DFT results

Compound; Symmetry; Case; Theory; Mean atomic volume [Å³/atom]
KFe₂Ge₄O₁₁(OH); C2/m, No. 12; -; r2SCAN+U; 11
Ti₃PtP₂; Pm, No. 6; -; r2SCAN+rVV10; 16
Au₄Bi₂S; I4/mmm, No. 139; -; r2SCAN+rVV10; 23
Au₂O₃Se₃S; P2₁, No. 4; -; r2SCAN+rVV10; 20
Mo₃ReO₁₂; P4, No. 75; without spin polarization; r2SCAN+U; 14
Fe21Al9O40; C2; -; r2SCAN+U; 10
Li₂Cd₄BeSe₆; I4̄, No. 82; -; HSEsol; 23
Ni3Ge2; P-6m2; no spin; r2SCAN; 13
GaNbWO₆; Cmmm, No. 65; -; r2SCAN; 11
BiNb₂O₇; P2₁/c, No. 14; -; r2SCAN+rVV10; 13
(NH₄)₂Rb₃Al₄TaF₂₂; P1, No. 1; -; HSE06; 13
AuScGeO₅; P1̄, No. 2; -; r2SCAN; 13
Li₃FeN₂; Pmma, No. 51; -; r2SCAN; 9
Y₆CrGe; P2₁/m, No. 11; -; r2SCAN; 29
CoSbF6; P-1; -; r2SCAN+U+rVV10; 13
BaZn₄O₅; Pca2₁, No. 29; -; r2SCAN; 14
CaAs₂Se₄; P2₁/c, No. 14; -; r2SCAN; 30
MgMnSn; P4/nmm, No. 129; -; r2SCAN; 21
Fe₃GaAl; R3̄m, No. 166; -; r2SCAN; 14
Ba3SrO3; P21/m; -; r2SCAN; 26
FeV(BO₃)₂; R3̄, No. 148; -; HSE06; 9
SbSe₃; C2, No. 5; -; r2SCAN+rVV10; 26
TaPtTe3; P21/m; -; r2SCAN+rVV10; 24
Y₂CoTi₂N₅; R3̄m, No. 166; -; r2SCAN; 12
CuInXeBr₄; P2/c, No. 13; -; r2SCAN+rVV10; 36
Mg2Zr; I4/mmm; -; r2SCAN; 22
MgZn₂Se₃; Cmc2₁, No. 36; -; r2SCAN; 24
W₉Si; P4/nmm, No. 129; -; r2SCAN; 16
BaPd₃Si₅; C2/m, No. 12; -; r2SCAN; 19
Bi₂SiSe₅; P2₁/c, No. 14; -; r2SCAN+rVV10; 29
CoCrF₇; I4̄, No. 82; -; r2SCAN+U+rVV10; 12
AgV₂O₅; Pmmn, No. 59; -; r2SCAN+U; 12